Simulation summary

With r²SCAN, we obtain for NbPd4 (I4/m) (-1% biaxial strain in the (001) plane) a lattice constant a of 6.232 Å, a lattice constant c of 3.899 Å, a density of 11.37 g/cm³, a mean distance to the nearest neighbour of 2.759 Å, a shortest distance from Nb to its first shell of neighbours of 2.762 Å and a longest distance from Nb to its first shell of neighbours of 2.790 Å. Calculations on Y2AgAu3In2 (P-4m2) with PET-MAD-S 1.6 (machine-learned potential) yield a transverse speed of sound in a polycrystal of 1.248 km/s and an elastic Debye temperature of 152.1 K. Calculations on MoNbSSe3 (P3m1) with SOGGA yield a density of states within about 0.2 eV of the Fermi level of 0.505 states/eV per atom. With HSE, we obtain for Nb5VIn2 (I4/mmm) (remark: without LO-TO splitting) a top optical phonon of 254 cm⁻¹. Calculations on stannite-type CdCu2SiTe4 with HLE17 yield a calculated band gap of 0.9 eV. With GGA-PBEsol, we obtain for InZnScY (F-43m) a bulk modulus of 72 GPa. With SevenNet-l3i5 (machine-learned potential), we obtain for Hf2Ta3WC6 (P-3m1) a shear modulus (Hill average) of 140.4 GPa, a Young's modulus (Hill average) of 365.2 GPa, an elastic constant C11 of 483.4 GPa, an elastic constant C12 of 198.6 GPa, an elastic constant C13 of 230.8 GPa and an elastic constant C33 of 461.5 GPa. Calculations on Zn2SnSiP4 (I-4) with PET-MAD-S 1.6 (machine-learned potential) yield a bulk modulus of 73 GPa. Calculations on PbAuNi2 (P4/mmm) with HSE12s yield a calculated band gap of 0.0 eV. Calculations on B7N4P3 (I-4m2) with r²SCAN+rVV10 yield an energy of formation of -0.6 eV per atom. With EAM (force field), we obtain for Pd5CuTi2 (I4/mmm) (under biaxial strain of -2.4% in the (001) plane) a lowest optical phonon at the zone centre (negative if imaginary) of 43.98 cm⁻¹. With TM, we obtain for PdNb6Ta (I4/mmm) a volume of 17 Å³ per atom. With r²SCAN, we obtain for Ni3Co (R-3m) (under biaxial strain of +1.6% in the (0001) plane) a volume of 11 Å³ per atom. With r²SCAN+D3(BJ), we obtain for beta-SrBr2 (Fm-3m) a lowest optical phonon at the zone centre (negative if imaginary) of 109.8 cm⁻¹. With SevenNet-l3i5 (machine-learned potential), we obtain for ordered K0.5Rb1.5BrClF2 (Amm2) an energy of formation of -1.9 eV per atom. With r²SCAN, we obtain for chalcopyrite cadmium silicon diarsenide (under biaxial strain of -1% in the (100) plane) a lowest optical phonon at the zone centre (negative if imaginary) of 49.71 cm⁻¹. Calculations on HfPdGa (P-6m2) with GGA-PBEsol yield a density of states within about 0.4 eV of the Fermi level of 0.678 states/eV per atom, a shear modulus (Hill average) of 59.30 GPa, a Young's modulus (Hill average) of 156.9 GPa, an elastic constant C11 of 275.5 GPa, an elastic constant C12 of 136.0 GPa and an elastic constant C13 of 106.5 GPa. Calculations on Zn7S2Se2Te3 (R3m) with r²SCAN (remark: without LO-TO splitting) yield a top optical phonon of 323 cm⁻¹. With Hartree-Fock, we obtain for alpha-oxygen (C2/m) a net moment of 1.0 μB per atom. With GGA-PBEsol, we obtain for Zr3V2Zn (P4/mmm) (remark: not the ground state; doubtful) an energy of formation of 0.0 eV per atom. Calculations on CaLa2Zn3 (P4/mmm) with r²SCAN (remark: without LO-TO splitting) yield a top optical phonon of 164 cm⁻¹. Calculations on SnYCsCl6 (P312) (under biaxial strain of -0.75% in the (0001) plane) with DD-RSH-CAM yield a calculated smallest direct gap of 6.593 eV. Calculations on SnCuPdAu (I-4m2) with MACE-MPA-0 (machine-learned potential) yield a lowest optical phonon at the zone centre (negative if imaginary) of 71.32 cm⁻¹. With SCAN, we obtain for ordered Ga0.75Al0.25P0.75Sb0.25 (Amm2) (remark: doubtful: it includes the strain energy of another functional's geometry) an energy of formation of -0.4 eV per atom.